Relaxed structures from a DFT study of Al on Ga's site near the interface of pseudomorphic Al0.25Ga0.75N on GaN(0001)

They can include metastable forms and reference structures, such as a clean host or a free molecule. Learned potentials proposed many of the starting structures, and made any amorphous part.

A periodic cell (Al41Ga279N320), relaxed in HSE06:
640
Lattice="12.7344 11.0283 0 -12.7344 11.0283 0 0 0 25.7721" pbc="T T T"
N -0.001 1.84 0.712
N -4.778 4.594 0.712
N -1.591 4.594 0.712
N 1.589 4.594 0.712
N 4.776 4.594 0.712
N -6.368 7.352 0.668
N -3.185 7.354 0.712
N -0.001 7.352 0.668
N 3.182 7.354 0.712
N 6.366 7.352 0.668
N -11.142 10.108 0.712
N -7.962 10.108 0.712
N -4.775 10.108 0.712
N -1.595 10.108 0.712
N 1.593 10.108 0.712
N 4.772 10.108 0.712
N 7.96 10.108 0.712
N 11.139 10.108 0.712
N -9.552 12.866 0.667
N -6.368 12.869 0.712
N -3.185 12.866 0.668
N -0.001 12.869 0.712
N 3.182 12.866 0.668
N 6.366 12.869 0.712
N 9.55 12.866 0.668
N -4.779 15.622 0.712
N -1.591 15.623 0.712
N 1.589 15.623 0.712
N 4.776 15.623 0.712
N -3.185 18.383 0.712
N -0.001 18.381 0.668
N 3.182 18.383 0.712
Ga -3.185 3.671 1.336
Ga -0.001 3.676 1.349
Ga 3.182 3.671 1.336
Ga -4.781 6.436 1.336
Ga -1.588 6.436 1.336
Ga 1.586 6.436 1.336
Ga 4.779 6.436 1.336
Ga -9.552 9.191 1.349
Ga -6.369 9.185 1.336
Ga -3.185 9.19 1.349
Ga -0.001 9.185 1.336
Ga 3.182 9.19 1.349
Ga 6.366 9.185 1.336
Ga 9.55 9.191 1.349
Ga -11.139 11.95 1.335
Ga -7.965 11.95 1.336
Ga -4.772 11.95 1.336
Ga -1.598 11.95 1.336
Ga 1.595 11.95 1.336
Ga 4.769 11.95 1.336
Ga 7.963 11.95 1.336
Ga 11.137 11.95 1.336
Ga -6.369 14.704 1.349
Ga -3.185 14.699 1.336
Ga -0.001 14.705 1.349
Ga 3.182 14.699 1.336
Ga 6.366 14.705 1.349
Ga -4.781 17.464 1.336
Ga -1.588 17.464 1.336
Ga 1.586 17.465 1.336
Ga 4.779 17.464 1.336
Ga -0.001 20.213 1.336
N -3.185 3.674 3.294
N -0.001 3.676 3.301
N 3.182 3.674 3.293
N -4.778 6.434 3.293
N -1.591 6.434 3.293
N 1.589 6.434 3.294
N 4.776 6.434 3.293
N -9.552 9.191 3.301
N -6.369 9.188 3.294
N -3.185 9.19 3.301
N -0.001 9.188 3.293
N 3.182 9.19 3.301
N 6.366 9.188 3.293
N 9.55 9.191 3.302
N -11.142 11.949 3.293
N -7.962 11.948 3.293
N -4.775 11.949 3.294
N -1.595 11.949 3.293
N 1.592 11.949 3.293
N 4.772 11.949 3.293
N 7.96 11.949 3.294
N 11.14 11.948 3.293
N -6.369 14.704 3.302
N -3.185 14.702 3.293
N -0.001 14.705 3.301
N 3.182 14.702 3.293
N 6.366 14.705 3.301
N -4.778 17.463 3.293
N -1.591 17.463 3.294
N 1.589 17.463 3.294
N 4.776 17.463 3.294
N -0.001 20.217 3.293
Ga -0.001 1.837 3.93
Ga -4.776 4.596 3.93
Ga -1.593 4.596 3.931
Ga 1.592 4.595 3.932
Ga 4.773 4.596 3.931
Ga -6.368 7.352 3.934
Ga -3.185 7.351 3.93
Ga -0.001 7.352 3.934
Ga 3.182 7.351 3.93
Ga 6.366 7.352 3.934
Ga -11.145 10.11 3.93
Ga -7.96 10.11 3.932
Ga -4.778 10.11 3.93
Ga -1.592 10.11 3.93
Ga 1.59 10.11 3.93
Ga 4.775 10.11 3.93
Ga 7.957 10.11 3.93
Ga 11.143 10.11 3.932
Ga -9.552 12.866 3.934
Ga -6.369 12.865 3.931
Ga -3.185 12.866 3.934
Ga -0.001 12.866 3.93
Ga 3.182 12.867 3.934
Ga 6.366 12.865 3.93
Ga 9.55 12.866 3.934
Ga -4.776 15.624 3.93
Ga -1.594 15.624 3.93
Ga 1.592 15.624 3.93
Ga 4.773 15.624 3.93
Ga -3.185 18.38 3.93
Ga -0.001 18.381 3.934
Ga 3.182 18.38 3.931
N -0.001 1.838 5.887
N -4.776 4.595 5.887
N -1.593 4.595 5.888
N 1.591 4.594 5.889
N 4.773 4.595 5.888
N -6.368 7.352 5.889
N -3.185 7.352 5.888
N -0.001 7.352 5.889
N 3.182 7.352 5.888
N 6.366 7.352 5.889
N -11.144 10.11 5.887
N -7.961 10.11 5.889
N -4.777 10.11 5.888
N -1.593 10.11 5.887
N 1.59 10.11 5.887
N 4.775 10.11 5.887
N 7.957 10.11 5.888
N 11.143 10.11 5.889
N -9.552 12.866 5.889
N -6.369 12.866 5.889
N -3.185 12.867 5.889
N -0.001 12.866 5.887
N 3.183 12.867 5.889
N 6.366 12.866 5.888
N 9.55 12.866 5.89
N -4.776 15.624 5.887
N -1.593 15.624 5.888
N 1.591 15.624 5.887
N 4.774 15.624 5.888
N -3.185 18.38 5.888
N -0.001 18.382 5.89
N 3.182 18.381 5.888
Ga -3.185 3.676 6.524
Ga -0.001 3.675 6.526
Ga 3.182 3.675 6.526
Ga -4.776 6.433 6.524
Ga -1.593 6.433 6.524
Ga 1.591 6.433 6.524
Ga 4.774 6.433 6.524
Ga -9.553 9.191 6.526
Ga -6.369 9.191 6.524
Ga -3.185 9.19 6.523
Ga -0.001 9.191 6.524
Ga 3.182 9.19 6.523
Ga 6.366 9.191 6.524
Ga 9.55 9.191 6.524
Ga -11.144 11.947 6.523
Ga -7.961 11.948 6.526
Ga -4.777 11.947 6.524
Ga -1.593 11.947 6.524
Ga 1.59 11.947 6.524
Ga 4.775 11.947 6.524
Ga 7.958 11.947 6.524
Ga 11.143 11.948 6.526
Ga -6.369 14.704 6.524
Ga -3.185 14.705 6.524
Ga -0.001 14.705 6.524
Ga 3.182 14.705 6.524
Ga 6.366 14.705 6.524
Ga -4.776 17.461 6.524
Ga -1.593 17.462 6.524
Ga 1.591 17.462 6.524
Ga 4.774 17.462 6.524
Ga 0 20.22 6.526
N -3.185 3.676 8.48
N -0.001 3.673 8.486
N 3.182 3.673 8.484
N -4.776 6.433 8.48
N -1.593 6.432 8.48
N 1.591 6.433 8.479
N 4.773 6.432 8.48
N -9.555 9.193 8.486
N -6.369 9.191 8.48
N -3.185 9.19 8.482
N -0.001 9.191 8.48
N 3.182 9.19 8.482
N 6.366 9.19 8.48
N 9.55 9.191 8.482
N -11.144 11.947 8.476
N -7.963 11.949 8.484
N -4.778 11.947 8.48
N -1.593 11.947 8.48
N 1.59 11.948 8.48
N 4.775 11.947 8.48
N 7.959 11.947 8.48
N 11.145 11.949 8.484
N -6.369 14.704 8.482
N -3.185 14.705 8.48
N -0.001 14.705 8.482
N 3.182 14.705 8.48
N 6.366 14.705 8.482
N -4.776 17.461 8.48
N -1.593 17.462 8.48
N 1.591 17.462 8.48
N 4.773 17.462 8.48
N 0.002 20.221 8.484
Ga 0.004 1.834 9.126
Ga -4.775 4.596 9.116
Ga -1.593 4.594 9.117
Ga 1.592 4.596 9.117
Ga 4.772 4.594 9.117
Ga -6.368 7.352 9.114
Ga -3.184 7.35 9.117
Ga -0.001 7.352 9.114
Ga 3.182 7.351 9.116
Ga 6.365 7.352 9.114
Ga -11.145 10.116 9.126
Ga -7.959 10.11 9.117
Ga -4.778 10.11 9.117
Ga -1.592 10.11 9.116
Ga 1.59 10.11 9.116
Ga 4.775 10.11 9.116
Ga 7.957 10.11 9.117
Ga 11.143 10.11 9.117
Ga -9.557 12.863 9.124
Ga -6.37 12.865 9.117
Ga -3.186 12.867 9.114
Ga -0.001 12.865 9.116
Ga 3.183 12.867 9.114
Ga 6.367 12.865 9.117
Ga 9.551 12.867 9.115
Ga -4.776 15.624 9.116
Ga -1.594 15.625 9.117
Ga 1.592 15.625 9.116
Ga 4.773 15.625 9.116
Ga -3.185 18.379 9.117
Ga 0 18.382 9.115
Ga 3.181 18.381 9.117
N 0.039 1.813 11.09
N -4.773 4.596 11.074
N -1.591 4.59 11.074
N 1.593 4.596 11.073
N 4.767 4.59 11.074
N -3.183 7.348 11.074
N 3.182 7.349 11.073
N -6.368 7.352 11.068
N -0.001 7.352 11.068
N 6.364 7.35 11.068
N -7.958 10.111 11.073
N -4.779 10.11 11.073
N -1.591 10.111 11.073
N 1.588 10.111 11.073
N 4.777 10.111 11.073
N 7.955 10.11 11.074
N 11.144 10.111 11.073
N -11.146 10.156 11.09
N -9.592 12.843 11.085
N -6.376 12.862 11.074
N -3.187 12.867 11.069
N -0.002 12.864 11.074
N 3.183 12.867 11.068
N 6.368 12.864 11.074
N 9.557 12.865 11.069
N -4.775 15.624 11.074
N -1.595 15.627 11.074
N 1.593 15.627 11.074
N 4.771 15.627 11.074
N -3.185 18.378 11.073
N 0.002 18.388 11.069
N 3.18 18.385 11.074
Ga -3.183 3.673 11.712
Ga 0.004 3.667 11.699
Ga 3.177 3.664 11.711
Ga -4.778 6.434 11.711
Ga -1.589 6.431 11.711
Ga 1.589 6.434 11.711
Ga 4.774 6.431 11.711
Ga -9.557 9.2 11.699
Ga -6.369 9.188 11.711
Ga -3.185 9.189 11.7
Ga -0.001 9.188 11.711
Ga 3.183 9.19 11.7
Ga 6.366 9.187 11.711
Ga 9.55 9.191 11.7
Al -11.142 11.948 11.708
Ga -7.973 11.948 11.711
Ga -4.778 11.948 11.711
Ga -1.596 11.949 11.711
Ga 1.593 11.949 11.711
Ga 4.773 11.949 11.711
Ga 7.963 11.948 11.711
Ga 11.151 11.948 11.711
Ga -6.37 14.703 11.7
Ga -3.185 14.703 11.711
Ga -0.001 14.705 11.7
Ga 3.182 14.703 11.711
Ga 6.366 14.705 11.7
Ga -4.779 17.462 11.711
Ga -1.59 17.466 11.711
Ga 1.589 17.465 11.712
Ga 4.775 17.466 11.711
Ga 0.004 20.226 11.711
N -0.001 3.676 13.647
N -9.552 9.191 13.647
N -3.185 9.19 13.648
N 3.182 9.191 13.648
N 9.549 9.19 13.648
N -11.113 11.965 13.618
N -6.368 14.704 13.648
N -0.001 14.705 13.648
N 6.366 14.705 13.648
N -3.185 3.641 13.672
N 3.182 3.641 13.671
N 4.804 6.45 13.672
N -4.806 6.451 13.672
N -1.562 6.45 13.672
N 1.56 6.451 13.672
N -6.368 9.155 13.672
N -0.001 9.156 13.672
N 6.366 9.155 13.672
N -7.991 11.964 13.671
N -4.747 11.965 13.672
N -1.623 11.965 13.672
N 1.621 11.965 13.672
N 4.745 11.965 13.672
N 7.989 11.965 13.672
N 11.112 11.965 13.671
N -3.185 14.67 13.672
N 3.182 14.67 13.672
N -4.807 17.479 13.672
N -1.563 17.48 13.672
N 1.561 17.479 13.672
N 4.804 17.48 13.672
N -0.001 20.185 13.671
Ga 0.006 1.837 14.277
Ga -4.778 4.594 14.288
Ga -1.591 4.593 14.288
Ga 1.589 4.595 14.287
Ga 4.775 4.593 14.287
Al -6.368 7.352 14.274
Ga -3.184 7.354 14.288
Al -0.001 7.352 14.274
Ga 3.183 7.354 14.288
Al 6.365 7.352 14.274
Ga -11.142 10.116 14.277
Ga -7.961 10.108 14.287
Ga -4.775 10.108 14.288
Ga -1.595 10.109 14.288
Ga 1.592 10.109 14.288
Ga 4.773 10.109 14.288
Ga 7.959 10.108 14.288
Ga 11.14 10.108 14.287
Al -9.558 12.863 14.263
Ga -6.37 12.868 14.287
Al -3.185 12.867 14.274
Ga -0.001 12.868 14.288
Al 3.183 12.867 14.274
Ga 6.367 12.868 14.288
Al 9.551 12.866 14.274
Ga -4.778 15.622 14.288
Ga -1.591 15.623 14.288
Ga 1.589 15.623 14.288
Ga 4.776 15.623 14.288
Ga -3.185 18.382 14.288
Al -0.001 18.382 14.274
Ga 3.182 18.384 14.287
N 0.002 1.872 16.236
N -4.807 4.578 16.245
N -1.563 4.577 16.244
N 1.56 4.578 16.244
N 4.804 4.577 16.244
N -6.368 7.352 16.169
N -3.185 7.387 16.245
N -0.001 7.352 16.17
N 3.182 7.388 16.245
N 6.366 7.352 16.17
N -11.113 10.095 16.236
N -7.99 10.092 16.244
N -4.746 10.092 16.245
N -1.623 10.092 16.245
N 1.621 10.092 16.245
N 4.744 10.092 16.245
N 7.988 10.092 16.245
N 11.111 10.092 16.244
N -9.555 12.864 16.161
N -6.369 12.901 16.244
N -3.185 12.867 16.169
N -0.001 12.901 16.245
N 3.182 12.866 16.17
N 6.366 12.901 16.245
N 9.55 12.866 16.169
N -4.807 15.606 16.245
N -1.563 15.606 16.245
N 1.56 15.606 16.245
N 4.804 15.606 16.245
N -3.185 18.415 16.245
N -0.001 18.381 16.169
N 3.182 18.416 16.244
Ga -3.185 3.668 16.848
Al -0.001 3.675 16.84
Ga 3.182 3.666 16.844
Ga -4.784 6.438 16.848
Ga -1.586 6.437 16.848
Ga 1.583 6.437 16.848
Ga 4.781 6.437 16.848
Al -9.553 9.192 16.84
Ga -6.368 9.182 16.848
Al -3.185 9.19 16.844
Ga -0.001 9.182 16.848
Al 3.182 9.191 16.844
Ga 6.366 9.182 16.848
Al 9.55 9.19 16.844
Ga -11.137 11.952 16.846
Ga -7.969 11.952 16.844
Ga -4.77 11.952 16.848
Ga -1.6 11.952 16.848
Ga 1.598 11.952 16.848
Ga 4.767 11.952 16.848
Ga 7.965 11.952 16.848
Ga 11.136 11.952 16.844
Al -6.369 14.704 16.843
Ga -3.185 14.696 16.848
Al -0.001 14.705 16.844
Ga 3.182 14.696 16.848
Al 6.366 14.705 16.844
Ga -4.784 17.466 16.848
Ga -1.586 17.466 16.848
Ga 1.583 17.466 16.847
Ga 4.781 17.466 16.848
Ga 0 20.212 16.844
N -0.001 3.675 18.734
N -9.553 9.191 18.734
N -3.185 9.19 18.737
N 3.182 9.19 18.737
N 9.55 9.191 18.736
N -6.368 14.705 18.736
N -0.001 14.705 18.737
N 6.366 14.705 18.737
N -3.185 3.639 18.805
N 3.182 3.638 18.803
N -4.809 6.452 18.805
N -1.561 6.452 18.805
N 1.558 6.452 18.805
N 4.806 6.452 18.805
N -6.369 9.153 18.805
N -0.001 9.153 18.805
N 6.366 9.153 18.805
N -11.111 11.966 18.804
N -7.993 11.967 18.803
N -4.744 11.966 18.805
N -1.625 11.966 18.805
N 1.623 11.966 18.805
N 4.742 11.966 18.805
N 7.99 11.966 18.805
N 11.11 11.967 18.803
N -3.185 14.667 18.805
N 3.182 14.667 18.805
N -4.809 17.48 18.805
N -1.561 17.48 18.805
N 1.558 17.48 18.805
N 4.806 17.48 18.805
N -0.001 20.182 18.803
Ga -0.001 1.846 19.408
Ga -4.783 4.591 19.409
Ga -1.586 4.591 19.408
Ga 1.584 4.59 19.407
Ga 4.78 4.591 19.408
Al -6.369 7.353 19.408
Ga -3.185 7.36 19.409
Al -0.001 7.352 19.408
Ga 3.182 7.36 19.409
Al 6.366 7.352 19.408
Ga -11.137 10.106 19.408
Ga -7.968 10.106 19.407
Ga -4.77 10.106 19.409
Ga -1.6 10.106 19.41
Ga 1.597 10.106 19.41
Ga 4.768 10.105 19.41
Ga 7.965 10.106 19.409
Ga 11.135 10.106 19.407
Al -9.552 12.866 19.407
Ga -6.369 12.874 19.408
Al -3.185 12.866 19.408
Ga -0.001 12.874 19.41
Al 3.182 12.866 19.409
Ga 6.366 12.874 19.409
Al 9.55 12.866 19.407
Ga -4.783 15.62 19.409
Ga -1.586 15.62 19.409
Ga 1.584 15.62 19.409
Ga 4.781 15.62 19.409
Ga -3.185 18.388 19.409
Al -0.001 18.381 19.407
Ga 3.182 18.389 19.408
N -6.368 7.352 21.298
N -0.001 7.352 21.298
N 6.366 7.352 21.298
N -9.552 12.866 21.297
N -3.185 12.866 21.298
N 3.182 12.866 21.299
N 9.55 12.866 21.297
N -0.001 18.381 21.297
N -0.001 1.875 21.367
N -4.809 4.577 21.368
N -1.56 4.576 21.367
N 1.558 4.576 21.366
N 4.806 4.576 21.367
N -3.185 7.39 21.368
N 3.182 7.39 21.368
N -11.112 10.091 21.367
N -7.993 10.091 21.366
N -4.744 10.091 21.368
N -1.625 10.091 21.368
N 1.623 10.091 21.368
N 4.742 10.091 21.368
N 7.99 10.091 21.368
N 11.109 10.091 21.366
N -6.369 12.904 21.367
N -0.001 12.904 21.368
N 6.366 12.904 21.368
N -4.809 15.605 21.368
N -1.561 15.605 21.368
N 1.558 15.605 21.368
N 4.806 15.605 21.368
N -3.185 18.418 21.368
N 3.182 18.418 21.367
Ga -3.185 3.667 21.971
Al -0.001 3.676 21.972
Ga 3.182 3.667 21.97
Ga -4.784 6.438 21.971
Ga -1.586 6.437 21.971
Ga 1.583 6.437 21.971
Ga 4.782 6.437 21.971
Al -9.552 9.191 21.972
Ga -6.369 9.182 21.971
Al -3.185 9.19 21.972
Ga -0.001 9.182 21.971
Al 3.182 9.19 21.972
Ga 6.366 9.182 21.971
Al 9.55 9.191 21.972
Ga -11.136 11.952 21.971
Ga -7.968 11.952 21.971
Ga -4.769 11.952 21.971
Ga -1.601 11.952 21.971
Ga 1.598 11.952 21.971
Ga 4.767 11.952 21.971
Ga 7.965 11.952 21.971
Ga 11.134 11.952 21.971
Al -6.369 14.704 21.972
Ga -3.185 14.696 21.971
Al -0.001 14.705 21.972
Ga 3.182 14.696 21.971
Al 6.366 14.705 21.972
Ga -4.784 17.466 21.971
Ga -1.585 17.466 21.971
Ga 1.583 17.466 21.971
Ga 4.782 17.466 21.971
Ga -0.001 20.21 21.971
N -3.185 3.637 23.928
N 3.182 3.637 23.928
N -0.001 3.676 23.866
N -4.811 6.453 23.928
N -1.559 6.453 23.928
N 1.556 6.453 23.928
N 4.808 6.453 23.928
N -9.552 9.191 23.866
N -6.369 9.151 23.928
N -3.185 9.19 23.866
N -0.001 9.151 23.928
N 3.182 9.19 23.866
N 6.366 9.151 23.928
N 9.55 9.191 23.866
N -11.11 11.967 23.928
N -7.994 11.967 23.928
N -4.742 11.967 23.928
N -1.627 11.967 23.928
N 1.625 11.967 23.928
N 4.74 11.967 23.928
N 7.992 11.967 23.928
N 11.107 11.967 23.928
N -6.368 14.704 23.866
N -3.185 14.665 23.928
N -0.001 14.705 23.866
N 3.182 14.665 23.928
N 6.366 14.705 23.866
N -4.811 17.481 23.928
N -1.559 17.481 23.928
N 1.556 17.481 23.928
N 4.808 17.481 23.928
N -0.001 20.179 23.928
Ga -0.001 1.843 24.53
Ga -4.781 4.593 24.53
Ga -1.589 4.593 24.53
Ga 1.586 4.593 24.53
Ga 4.779 4.593 24.53
Al -6.368 7.352 24.54
Ga -3.185 7.357 24.53
Al -0.001 7.352 24.54
Ga 3.182 7.357 24.53
Al 6.366 7.352 24.54
Ga -11.139 10.107 24.53
Ga -7.965 10.107 24.53
Ga -4.772 10.107 24.53
Ga -1.597 10.107 24.53
Ga 1.595 10.107 24.531
Ga 4.77 10.107 24.53
Ga 7.962 10.107 24.53
Ga 11.137 10.107 24.53
Al -9.552 12.866 24.539
Ga -6.368 12.871 24.53
Al -3.185 12.866 24.54
Ga -0.001 12.872 24.531
Al 3.182 12.867 24.54
Ga 6.366 12.871 24.53
Al 9.55 12.866 24.54
Ga -4.781 15.621 24.53
Ga -1.589 15.621 24.53
Ga 1.586 15.621 24.531
Ga 4.779 15.621 24.53
Ga -3.185 18.386 24.53
Al -0.001 18.381 24.54
Ga 3.182 18.386 24.53
